Simulation summary

a fit to the RPA's screening (on r²SCAN's bands) predicts that Be2AlF7 in R-3 has a range-separation parameter of the model dielectric function of 1.46 Å⁻¹.
a fit to the RPA's screening (on r²SCAN's bands) predicts that TiAlYBaO6 in #7 has a range-separation parameter of the model dielectric function of 1.45 Å⁻¹.
a fit to the RPA's screening (on r²SCAN's bands) gives AlScF6 in #148 a range-separation parameter of the model dielectric function of 1.44 Å⁻¹.
a fit to the RPA's screening (on r²SCAN's bands) gives chalcopyrite ZnGeN2 a range-separation parameter of the model dielectric function of 1.43 Å⁻¹.
a fit to the RPA's screening (on r²SCAN's bands) gives ZrV2O7 in R-3 a range-separation parameter of the model dielectric function of 1.13 Å⁻¹.
a fit to the RPA's screening (on r²SCAN's bands) gives NbAgO3 in #161 a range-separation parameter of the model dielectric function of 1.46 Å⁻¹.
a fit to the RPA's screening (on r²SCAN's bands) gives Bi2O3 in #15 a range-separation parameter of the model dielectric function of 1.28 Å⁻¹.
a fit to the RPA's screening (on r²SCAN's bands) predicts that monoclinic GaAlO3 in C2/m has a range-separation parameter of the model dielectric function of 1.47 Å⁻¹.
a fit to the RPA's screening (on r²SCAN's bands) predicts that NbGaSrBaO6 in #216 has a range-separation parameter of the model dielectric function of 1.46 Å⁻¹.
a fit to the RPA's screening (on r²SCAN's bands) predicts that CH2BN in #25 has a range-separation parameter of the model dielectric function of 1.38 Å⁻¹.
a fit to the RPA's screening (on r²SCAN's bands) gives BaPbAl4O8 in Pm a range-separation parameter of the model dielectric function of 1.32 Å⁻¹.
a fit to the RPA's screening (on r²SCAN's bands) gives Mg3P2 in #224 a range-separation parameter of the model dielectric function of 1.15 Å⁻¹.
a fit to the RPA's screening (on r²SCAN's bands) gives double perovskite WMgBa2O6 in #225 a range-separation parameter of the model dielectric function of 1.44 Å⁻¹.
a fit to the RPA's screening (on r²SCAN's bands) gives orthorhombic GaScSr2O5 a range-separation parameter of the model dielectric function of 1.39 Å⁻¹.
a fit to the RPA's screening (on r²SCAN's bands) gives NiBe2O3 in #131 a range-separation parameter of the model dielectric function of 1.49 Å⁻¹.
a fit to the RPA's screening (on r²SCAN's bands) gives InP a range-separation parameter of the model dielectric function of 1.19 Å⁻¹.
a fit to the RPA's screening (on r²SCAN's bands) gives orthorhombic ZnSiN2 in #33 a range-separation parameter of the model dielectric function of 1.45 Å⁻¹.
a fit to the RPA's screening (on r²SCAN's bands) gives TiNbO3N in P21 a range-separation parameter of the model dielectric function of 1.49 Å⁻¹.
a fit to the RPA's screening (on r²SCAN's bands) gives monoclinic Ti3Bi4O12 a range-separation parameter of the model dielectric function of 1.38 Å⁻¹.
a fit to the RPA's screening (on r²SCAN's bands) predicts that Cd3TeO6 in #148 has a range-separation parameter of the model dielectric function of 1.40 Å⁻¹.
a fit to the RPA's screening (on r²SCAN's bands) predicts that CdLiBSe3 in #9 has a range-separation parameter of the model dielectric function of 1.21 Å⁻¹.
a fit to the RPA's screening (on r²SCAN's bands) gives CuBSeS in #24 a range-separation parameter of the model dielectric function of 1.35 Å⁻¹.
a fit to the RPA's screening (on r²SCAN's bands) predicts that Mo16S31 in #160 has a range-separation parameter of the model dielectric function of 1.36 Å⁻¹.
a fit to the RPA's screening (on r²SCAN's bands) predicts that TiZr3Zn4N8 in #156 has a range-separation parameter of the model dielectric function of 1.43 Å⁻¹.